Relaxed structures from a DFT study of the recoil ejection of H from the surface of Si(110), with one H on each top Si atom, then modified (added HF: 3.2 per nm²)

They can include metastable forms, forms that only their symmetry keeps from distorting, and reference structures, such as a clean host or a free molecule. Many lattices were held, and may come from another functional. Learned potentials proposed many of the starting structures, and made any amorphous part.

A slab (4 F, 28 H and 60 Si atoms), relaxed in r2SCAN with the first 24 atoms held:
92
Lattice="11.531 0 0 0 10.8715 0 0 0 25.9" pbc="T T F"
H 0 0.874 2
H 3.844 0.874 2
H 7.687 0.874 2
H 1.922 3.203 2
H 5.766 3.203 2
H 9.609 3.203 2
H 0 6.309 2
H 3.844 6.309 2
H 7.687 6.309 2
H 1.922 8.639 2
H 5.766 8.639 2
H 9.609 8.639 2
Si 0 0 3.214
Si 3.844 0 3.214
Si 7.687 0 3.214
Si 1.922 4.077 3.214
Si 5.766 4.077 3.214
Si 9.609 4.077 3.214
Si 0 5.436 3.214
Si 3.844 5.436 3.214
Si 7.687 5.436 3.214
Si 1.922 9.513 3.214
Si 5.766 9.513 3.214
Si 9.609 9.513 3.214
Si -0.001 1.355 5.14
Si 3.841 1.366 5.116
Si 7.692 1.358 5.131
Si 1.918 2.721 5.128
Si 5.765 2.711 5.117
Si 9.615 2.719 5.128
Si 0 6.792 5.14
Si 3.842 6.801 5.116
Si 7.692 6.793 5.131
Si 5.765 8.147 5.117
Si 1.92 8.157 5.128
Si 9.615 8.155 5.129
Si 3.848 0.017 7.035
Si 1.929 4.095 7.039
Si 5.756 4.074 7.024
Si 7.68 5.406 7.035
Si 3.849 5.452 7.035
Si 1.928 9.532 7.036
Si 5.756 9.51 7.024
Si 7.678 10.843 7.034
Si 0.003 0.007 7.077
Si 9.614 4.069 7.054
Si 0.004 5.442 7.078
Si 9.613 9.506 7.053
Si 7.662 1.309 8.95
Si 3.857 1.388 8.946
Si 9.573 2.64 8.92
Si 5.786 2.733 8.947
Si 3.855 6.824 8.946
Si 9.567 8.08 8.921
Si 5.785 8.168 8.947
Si 0.026 1.382 9.002
Si 1.937 2.75 8.958
Si 7.66 6.743 8.951
Si 0.025 6.831 8.996
Si 1.94 8.192 8.958
H 9.436 3.446 10.157
H 9.437 8.885 10.16
Si 3.891 0.021 10.841
Si 3.891 5.46 10.844
Si 2.009 4.111 10.871
Si 5.766 4.085 10.869
Si 0.152 5.506 10.934
Si 5.769 9.52 10.869
Si 2.002 9.554 10.869
Si 0.156 0.091 10.962
Si 7.471 0.223 11.026
H 10.49 4.648 10.978
Si 7.468 5.658 11.028
H 10.509 10.081 10.981
H 8.732 5.115 11.566
H 8.738 10.557 11.564
H 7.003 1.262 11.983
H 7.002 6.699 11.984
H 3.903 0.882 12.06
H 5.683 3.245 12.096
H 2.046 3.252 12.088
H 3.899 6.319 12.063
H 2.055 8.684 12.079
H 5.687 8.682 12.097
F 10.902 2.711 12.764
F 10.908 8.083 12.848
Si 0.036 1.256 12.994
Si 11.507 6.613 12.976
H 1.355 1.457 13.635
F 1.35 6.749 13.763
H 10.677 0.518 13.921
F 10.52 5.838 13.947
